DFT results

compound & symmetry & case & functional & remark & result \\
\hline
Li2CeP2 & P-3m1 & at 300 K & DFT-r2SCAN & - & frequency below which heat is carried (50%) 57 cm-1; frequency below which heat is carried (90%) 186 cm-1 \\
CuCoV4O12 & P1 & at T = 300 K & r2SCAN+U & - & frequency below which heat is carried in 100 nm grains (50%) 68 cm-1; frequency below which heat is carried in 100 nm grains (90%) 538 cm-1 \\
SrIn2P2 & P6_3/mmc & at T = 600 K & r2SCAN+rVV10 & - & lattice thermal conductivity 3.6 W/(m K); isotopically pure lattice thermal conductivity 3.6 W/(m K); lattice thermal conductivity in 100 nm grains 2.4 W/(m K); lattice thermal diffusivity 2.3 mm²/s; isochoric heat capacity 1.56 MJ/(m³ K); heat capacity weighted anharmonic linewidth percent of frequency 2.8 \\
LaFe2SnO6 & P1 & at 300 K & r2SCAN+U & - & median free path (heat carriers) 58 nm; median speed (heat carriers) 2.9 km/s; median lifetime (heat carriers) 16 ps \\
Mg2In2Se5 & P-3m1 & at T = 300 K & r2SCAN+rVV10 & - & median free path (heat carriers) 33 nm; median speed (heat carriers) 1.8 km/s; median lifetime (heat carriers) 17 ps \\
Sc5Ni4Ga & P4/mmm & - & DFT-r2SCAN & - & resistivity rise at 300 K 0.35 % per K; resistivity at 77 K 3.1 μΩ cm; resistivity of 8nm wire along best of three axes at 300 K 19 μΩ cm; current weighted mean free path at 300 K 6.0 nm; Drude lifetime at 300 K 11 fs; electronic thermal conductivity by Wiedemann Franz at 300 K 44 W/(m K) \\
RbNbB2O6 & Pmn2_1 & p-type conduction & r2SCAN + SOC & - & Seebeck coefficient at 900 K (doping 1e+18 per cm³) 799 μV/K; Seebeck coefficient at 900 K (doping 1e+19 per cm³) 601 μV/K; Seebeck coefficient at 900 K (doping 1e+20 per cm³) 402 μV/K; Seebeck coefficient at 900 K (doping 1e+21 per cm³) 204 μV/K \\
Ba2NbN3 & C2/c & - & DFT-r2SCAN & - & mean phonon frequency (Ba) 93 cm-1; mean phonon frequency (Nb) 266 cm-1; mean phonon frequency (N) 411 cm-1 \\
SrPtTeO6 & P312 & - & DFT-r2SCAN & - & mean on site force constant (Sr) 102 N/m; mean on site force constant (Pt) 717 N/m; mean on site force constant (Te) 695 N/m; mean on site force constant (O) 241 N/m \\
beryllium phosphide & P4_2/nmc & at T = 600 K & DFT-r2SCAN & - & frequency below which heat is carried (50%) 111 cm-1; frequency below which heat is carried (90%) 219 cm-1 \\
alpha-vanadium pentoxide & - & p-type conduction & HSE06 + SOC & - & highest power factor over relaxation time (300 K) 17 ×10¹⁰ W/(m K² s); highest power factor over relaxation time (600 K) 39 ×10¹⁰ W/(m K² s); highest power factor over relaxation time (900 K) 54 ×10¹⁰ W/(m K² s) \\
ThSi2-type yttrium disilicide & - & at T = 300 K & DFT-r2SCAN & metallic, and in good metals electrons carry most of the heat; the lattice part leaves out scattering by electrons, so may be too high & electronic thermal conductivity by Wiedemann Franz at 300 K (PBEsol) 27 W/(m K); lattice thermal conductivity 3.0 W/(m K); isotopically pure lattice thermal conductivity 3.0 W/(m K); lattice thermal conductivity in 100 nm grains 2.6 W/(m K); lattice thermal diffusivity 1.5 mm²/s; isochoric heat capacity 1.94 MJ/(m³ K); heat capacity weighted anharmonic linewidth percent of frequency 2.9 \\
FeV3(PO4)6 & R3 & - & DFT-HSE06 & - & electronic permittivity 4.35; refractive index 2.08; birefringence 0.067; reflectance below the gap 0.124; electronic polarisability 54.1 Å³ per formula unit \\
Sr4SbNTe & Cmcm & p-type conduction & HSE06 + SOC & - & Seebeck coefficient at 600 K (doping 1e+18 per cm³) 545 μV/K; Seebeck coefficient at 600 K (doping 1e+19 per cm³) 350 μV/K; Seebeck coefficient at 600 K (doping 1e+20 per cm³) 176 μV/K; Seebeck coefficient at 600 K (doping 1e+21 per cm³) 68 μV/K \\
CaSn2O3 & Pnma & - & r2SCAN+rVV10 & - & mean on site force constant (Ca) 139 N/m; mean on site force constant (Sn) 205 N/m; mean on site force constant (O) 159 N/m \\
NaScGe2O6 & C2/c & holes & r2SCAN + SOC & - & Seebeck coefficient at 300 K (doping 1e+18 per cm³) 705 μV/K; Seebeck coefficient at 300 K (doping 1e+19 per cm³) 507 μV/K; Seebeck coefficient at 300 K (doping 1e+20 per cm³) 314 μV/K; Seebeck coefficient at 300 K (doping 1e+21 per cm³) 145 μV/K \\